Computed values

Compound  System  Functional  Remark  Thermochemical threshold at 0 K [eV]
the gas-phase dissociative electron attachment e⁻ + XeF3 → XeF2 + F⁻  -  PBE0-D3(BJ)//ωB97X-D3(BJ)  not checked against measurements  -2.93
the gas-phase dissociative ionization e⁻ + SnMe3Et → SnMe2Et + CH3⁺ + 2 e⁻  -  B2GP-PLYP-D3(BJ)//ωB97X-D3(BJ)  not checked against measurements  12.69
the gas-phase dissociative ionization e⁻ + RhOBr2 → RhBr2⁺ + O + 2 e⁻  -  r²SCAN-D4//ωB97X-D3(BJ)  not checked against measurements; a ground state's spin is unsure  13.49
the gas-phase dissociative ionization e⁻ + tBu-dad → (CH3)3CNCHCHN⁺ (as loosely held pieces) + tBu + 2 e⁻  parent molecule: 1,4-di-tert-butyl-1,4-diazabutadiene  B2GP-PLYP-D3(BJ)//ωB97X-D3(BJ)  this method's mean absolute error is over its lab check's limit  8.87